{"formula": "cubic Ta", "sg": "Im-3m", "case": "manganese substitutional", "xc": "DFT (r2SCAN)", "remark": "it's magnetic in only some functionals", "relaxation volume (216-site supercell) [Å³]": -4.2, "distance from the defect atom to the nearest Ta atom [Å]": 2.85, "Bader charge of the Mn defect atom [e]": -0.26, "local magnetic moment of the Mn defect atom along the cell's [μB]": 3.12}
{"formula": "iPrOH adsorbed on a free monolayer of WSe2", "case": "coverage 0.66 per nm², intact", "xc": "r2SCAN+rVV10", "shortest nonbonded distance from adsorbate H to surface Se [Å]": 2.92}
{"formula": "underdense amorphous InGaZnO4 of density 5.24 g/cm³", "case": "Ga atom (bonded to 4 O; 2.42 Å from the defect) at interstitial H (charge +1; as a hydroxyl; nearest metals Ga at 2.4 Å, Ga at 2.5 Å, Ga at 2.5 Å, Ga at 2.6 Å and Zn at 2.8 Å)", "xc": "DFT (r2SCAN)", "remark": "such values missed their lab check; a learned potential made the glass", "quadrupole coupling C_Q of ⁷¹Ga [MHz]": -10.0, "field-gradient asymmetry η": 0.77}
{"formula": "cubic HfN", "sg": "Fm-3m", "case": "vacancy-assisted zinc migration, on N's site, paired with a vacancy of N", "xc": "DFT (r2SCAN)", "Bader charge of Zn (at the transition state) [e]": -1.23, "magnetic moment of Zn (at the transition state) [μB]": 0.0, "relaxation volume (at the transition state) [Å³]": 16.2, "shortest Zn-Hf distance (at the transition state) [Å]": 2.21}
{"formula": "cubic Nb", "sg": "Im-3m", "case": "in tension along [110], other stresses relaxed", "xc": "DFT (r2SCAN)", "remark": "this method missed its lab check; the structure may change to another form before the highest stress; in r2SCAN an instability sets in before the peak", "ideal tensile strength (first peak of the true stress) [GPa]": 28.4, "ratio of the ideal strength to the Young's modulus": 0.698}
{"formula": "amorphous In-Ga-Zn oxide (In:Ga:Zn = 2:1:2)", "case": "Ga atom (bonded to 4 O; 3.69 Å from the defect) at an O vacancy (charge +2; the missing O was bonded to 2 In, 1 Ga and 1 Zn; nearest metals Zn at 2.0 Å, Ga at 2.4 Å, In at 2.4 Å, In at 2.4 Å and Zn at 3.2 Å)", "xc": "LAK on r2SCAN geometries", "remark": "such values missed their lab check; a learned potential made the glass; includes a lasting rearrangement of the glass", "quadrupole coupling C_Q of ⁷¹Ga [MHz]": 10.4}
{"formula": "bare WC(0001), ending in W", "case": "etch step CCl4(g) → CCl3 (on 3 W) + Cl (on 3 W) (CCl4 breaking its C-Cl bond), 0.88 nm² cell", "xc": "r2SCAN+rVV10", "remark": "not checked against measurements; no saddle was found; the barrier from the intact adsorbed state is unknown", "activation barrier (from the start of the path) [eV]": 0.00}
{"formula": "HfCl4 on C-type (bixbyite) Y2O3(111) after fluorination to 3.1 bridging F per square nanometre", "case": "coverage 0.52 per nm², intact", "xc": "HSE06-D3//r2SCAN+rVV10", "remark": "not checked against measurements; partly dissociated, with a bond stretched by over 18%", "adsorption energy (negative if bound) [eV]": -3.42}